Calculated properties

Task: estimate the DFT (r2SCAN) result for TlAsF6 [#148] (+3% biaxial strain in the (11-20) plane, other dimensions held).
Answer: avg. NN distance r_NN 1.898 angstrom, shortest As nearest-neighbour distance 1.742 angstrom and largest As–ligand distance in the first coordination shell 1.745 angstrom